DFT results

We ran r2SCAN+rVV10 on Ba4AgZn (space group P4/mmm) and found that its electron occupation of the 5p subshell per barium atom is 6.0, its occupied Ba 5p band centre relative to E_F is -14.39 eV, its electron occupation of the 4d subshell per silver atom is 9.9, its occupied Ag 4d band centre relative to E_F is -4.82 eV, its electron occupation of the 3d subshell per zinc atom is 10 and its occupied Zn 3d band centre relative to E_F is -7.16 eV. When Co25Si9 (space group P-3) is calculated with r2SCAN, the electron occupation of the 3d subshell per cobalt atom is 7.9, the occupied Co 3d band centre relative to E_F is -2.38 eV, the electron occupation of the 3p subshell per silicon atom is 3.2 and the occupied Si 3p band centre relative to E_F is -4.77 eV.